DFT results

| Crystal | Theory | Result |
|---|---|---|
| oxygen on Mo(110) | r2SCAN (four layers) | E_ads(O) at 1/4 ML -4.45 eV; work function at 1/4 ML relative to the clean surface -0.01 eV; ν_⊥(O) at 1/4 ML 495 cm-1 |
| O adsorbed on monolayer Pt on Ir(111) under +3% strain | PET-MAD (a learned potential) | E_ads(O) at 1/4 ML -1.94 eV; O adsorption energy (θ = 1/4 → 1/2 ML) -1.34 eV; differential adsorption energy of oxygen on going from 1/2 to 1 monolayer -0.198 eV; ν_⊥(O) at 1/4 ML 435 cm-1 |
| oxygen on a monolayer of Os on Ag on Pd(111) | PET-MAD (a learned potential) | E_ads(O) at 1/4 ML -4.57 eV; O adsorption energy (θ = 1/4 → 1/2 ML) -3.66 eV; differential adsorption energy of oxygen on going from 1/2 to 1 monolayer -2.92 eV; ν_⊥(O) at 1/4 ML 529 cm-1 |
| oxygen chemisorbed on a one-atom-thick aluminum overlayer on the (0001) face of rhenium | r2SCAN (four layers) | E_ads(O) at 1/4 ML -4.70 eV; O adsorption energy (θ = 1/4 → 1/2 ML) -4.42 eV; differential adsorption energy of oxygen on going from 1/2 to 1 monolayer -4.94 eV |
| oxygen adsorbed on a single atomic layer of molybdenum over rhodium on osmium (0001) | PET-MAD (a learned potential) | E_ads(O) at 1/4 ML -5.24 eV; O adsorption energy (θ = 1/4 → 1/2 ML) -5.15 eV; differential adsorption energy of oxygen on going from 1/2 to 1 monolayer -4.71 eV; ν_⊥(O) at 1/4 ML 523 cm-1 |
| oxygen chemisorbed on a one-atom-thick zinc overlayer on the (0001) face of rhenium | PET-MAD (a learned potential) | E_ads(O) at 1/4 ML -3.18 eV; O adsorption energy (θ = 1/4 → 1/2 ML) -3.03 eV; differential adsorption energy of oxygen on going from 1/2 to 1 monolayer -0.85 eV; ν_⊥(O) at 1/4 ML 377 cm-1 |
| chemisorbed oxygen on Al(111) with +2% lattice strain | r2SCAN (four layers) | E_ads(O) at 1/4 ML -4.62 eV; O adsorption energy (θ = 1/4 → 1/2 ML) -5.10 eV; work function at 1/4 ML relative to the clean surface -0.17 eV; ν_⊥(O) at 1/4 ML 387 cm-1 |
| chemisorbed oxygen on Cu/Pt(111) capped with one monolayer of Pt | the mean of r2SCAN and BEEF-vdW | E_ads(O) at 1/4 ML -0.811 eV; O adsorption energy (θ = 1/4 → 1/2 ML) -0.249 eV; differential adsorption energy of oxygen on going from 1/2 to 1 monolayer 0.89 eV; work function at 1/4 ML relative to the clean surface -0.06 eV; ν_⊥(O) at 1/4 ML 454 cm-1; energy of surface–subsurface layer interchange in the presence of chemisorbed O -0.12 eV/atom |